According to Tersoff (force field), GaN (+2% biaxial strain in the (10-10) plane) has a strain-induced change in total energy of 10.26 meV atom⁻¹ and an average in-plane stress (σxx + σyy)/2 (tensile > 0) of 7.140 GPa.

At the revTPSS level, trigonal Al₆P₃AsSb₂ in No. 156 (+1% uniaxial strain along [0001], other dimensions held) shows a strain-induced change in total energy of 1.055 meV atom⁻¹ and a uniaxial stress (tension positive) of 1.452 GPa.

According to SevenNet-l3i5 (machine-learned potential), Hg5Se2Te3 in R3m (-0.75% uniaxial strain along [1-100]) has a strain-induced change in total energy of 0.209 meV atom⁻¹ and a uniaxial stress (tension positive) of -0.259 GPa.

According to PET-OMat-S (machine-learned potential), L12 PtNi₃ (+1% biaxial strain in the (110) plane) has a strain-induced change in total energy of 2.824 meV atom⁻¹ and an average in-plane stress (σxx + σyy)/2 (tensile > 0) of 3.721 GPa.

According to r2SCAN, BSi2As in I-42d (+1.5% biaxial strain in the (001) plane) has a strain-induced change in total energy of 5.260 meV atom⁻¹ and an average in-plane stress (σxx + σyy)/2 (tensile > 0) of 3.373 GPa.

According to r²SCAN+D3(BJ)-ATM, monoclinic LiYCl₄ in No. 12 (-1% uniaxial strain along [010]) has a strain-induced change in total energy of 0.405 meV atom⁻¹ and a uniaxial stress (tension positive) of -0.519 GPa.

At the optPBE-vdW level, Mg2LaHgP3 in P63/mmc (+2.4% uniaxial strain along [11-20]) shows a strain-induced change in total energy of 3.560 meV atom⁻¹ and a uniaxial stress (tension positive) of 2.168 GPa.

At the SevenNet-0 (machine-learned potential) level, monoclinic CaAl₂O₄ in No. 11 (+1.6% biaxial strain in the (001) plane) shows a strain-induced change in total energy of 5.689 meV atom⁻¹ and an average in-plane stress (σxx + σyy)/2 (tensile > 0) of 5.229 GPa.

At the SevenNet-0+D3(BJ) (machine-learned potential) level, TaNbO2Br4I2 in Cm (+1.6% uniaxial strain along [001], other dimensions held) shows a strain-induced change in total energy of 0.416 meV atom⁻¹ and a uniaxial stress (tension positive) of 0.296 GPa.

According to r2SCAN, PbCdSe2 in R-3m (+2% uniaxial strain along [0001], other dimensions held) has a strain-induced change in total energy of 2.524 meV atom⁻¹ and a uniaxial stress (tension positive) of 1.725 GPa.

According to HSEsol, cubic AgSn₂ in No. 225 (+1.6% biaxial strain in the (111) plane, other dimensions held) has a strain-induced change in total energy of 5.022 meV atom⁻¹ and an average in-plane stress (σxx + σyy)/2 (tensile > 0) of 2.013 GPa.

According to PET-MAD-S 1.6 (machine-learned potential), hexagonal CaO in No. 194 (+1.5% biaxial strain in the (0001) plane) has a strain-induced change in total energy of 5.034 meV atom⁻¹ and an average in-plane stress (σxx + σyy)/2 (tensile > 0) of 3.828 GPa.

According to PBEsol, tetragonal ordered Sn₀.₁Ge₀.₃Si₀.₆ in No. 119 (-1% uniaxial strain along [110]) has a strain-induced change in total energy of 0.696 meV atom⁻¹ and a uniaxial stress (tension positive) of -1.003 GPa.

According to PBEsol, tetragonal ordered ZnS₀.₂₅Se₀.₇₅ in No. 121 (-1% uniaxial strain along [001]) has a strain-induced change in total energy of 0.342 meV atom⁻¹ and a uniaxial stress (tension positive) of -0.502 GPa.

At the PBEsol level, Ruddlesden–Popper Sr₄Ti₃O₁₀ (-0.8% biaxial strain in the (110) plane) shows a strain-induced change in total energy of 1.656 meV atom⁻¹ and an average in-plane stress (σxx + σyy)/2 (tensile > 0) of -2.703 GPa.

At the r²SCAN+rVV10 level, rhombohedral Li₅HF₄ in No. 166 (+3% biaxial strain in the (0001) plane) shows a strain-induced change in total energy of 7.162 meV atom⁻¹ and an average in-plane stress (σxx + σyy)/2 (tensile > 0) of 4.580 GPa.

According to AM05, TaNO in C2/m (-2.4% biaxial strain in the (001) plane) has a strain-induced change in total energy of 23.69 meV atom⁻¹ and an average in-plane stress (σxx + σyy)/2 (tensile > 0) of -11.79 GPa.

At the PET-MAD-S 1.6 (machine-learned potential) level, orthorhombic SrMgZn₂F₈ in No. 65 (+2.4% biaxial strain in the (001) plane, other dimensions held) shows a strain-induced change in total energy of 8.450 meV atom⁻¹ and an average in-plane stress (σxx + σyy)/2 (tensile > 0) of 4.058 GPa.

At the MACE-MPA-0 (machine-learned potential) level, monoclinic TiCr₅ in No. 12 (-2.4% biaxial strain in the (010) plane, other dimensions held) shows a strain-induced change in total energy of 19.53 meV atom⁻¹ and an average in-plane stress (σxx + σyy)/2 (tensile > 0) of -10.94 GPa.

At the r²SCAN+D3(BJ) level, CsBrF2 in R-3m (+0.75% biaxial strain in the (0001) plane) shows a strain-induced change in total energy of -0.002 meV atom⁻¹ and an average in-plane stress (σxx + σyy)/2 (tensile > 0) of 0.264 GPa.

At the rVV10 level, monoclinic Hf₂SnSSe₅ in No. 8 (+2% uniaxial strain along [010]) shows a strain-induced change in total energy of 2.813 meV atom⁻¹ and a uniaxial stress (tension positive) of 1.721 GPa.

At the rev-vdW-DF2 level, 2H-WSe₂ (+2.25% biaxial strain in the (0001) plane, other dimensions held) shows a strain-induced change in total energy of 13.23 meV atom⁻¹ and an average in-plane stress (σxx + σyy)/2 (tensile > 0) of 4.696 GPa.

At the PBEsol level, MgCdSi2As4 in I-4 (+2.4% uniaxial strain along [110]) shows a strain-induced change in total energy of 2.942 meV atom⁻¹ and a uniaxial stress (tension positive) of 1.651 GPa.

According to SevenNet-0 (machine-learned potential), monoclinic SnPbGe₃Si₃ in No. 6 (+1.6% biaxial strain in the (001) plane) has a strain-induced change in total energy of 2.748 meV atom⁻¹ and an average in-plane stress (σxx + σyy)/2 (tensile > 0) of 1.050 GPa.

At the r2SCAN level, Mg2CdZnTe4 in Cm (+1.5% uniaxial strain along [010], other dimensions held) shows a strain-induced change in total energy of 1.411 meV atom⁻¹ and a uniaxial stress (tension positive) of 0.903 GPa.

According to mBEEF, monoclinic BeCdSe₂ in No. 8 (-2.25% biaxial strain in the (010) plane) has a strain-induced change in total energy of 9.651 meV atom⁻¹ and an average in-plane stress (σxx + σyy)/2 (tensile > 0) of -2.964 GPa.

At the PET-MAD-S 1.6+D3(BJ) (machine-learned potential) level, Mg4HgS2Se3 in R3m (+3.6% shear strain between [11-20] and [0001]) shows a strain-induced change in total energy of 1.795 meV atom⁻¹ and a shearing stress of 0.601 GPa.

At the PBEsol level, monoclinic KRbMg₃GeP₄ in No. 3 (+2.4% uniaxial strain along [001], other dimensions held) shows a strain-induced change in total energy of 1.432 meV atom⁻¹ and a uniaxial stress (tension positive) of 0.752 GPa.

At the Buckingham (force field) level, anatase TiO2 in I41/amd (+3% shear strain between [001] and [100]) shows a strain-induced change in total energy of 0.813 meV atom⁻¹ and a shearing stress of 0.777 GPa.

At the PBEsol level, SrCaO2 in R-3m (-3% biaxial strain in the (11-20) plane) shows a strain-induced change in total energy of 19.73 meV atom⁻¹ and an average in-plane stress (σxx + σyy)/2 (tensile > 0) of -6.979 GPa.

At the optPBE-vdW level, 4H-Ge (+3.6% biaxial strain in the (11-20) plane) shows a strain-induced change in total energy of 23.87 meV atom⁻¹ and an average in-plane stress (σxx + σyy)/2 (tensile > 0) of 3.937 GPa.

At the r2SCAN level, BaTa2O6 in P-31m (+1.6% biaxial strain in the (0001) plane) shows a strain-induced change in total energy of 6.967 meV atom⁻¹ and an average in-plane stress (σxx + σyy)/2 (tensile > 0) of 4.602 GPa.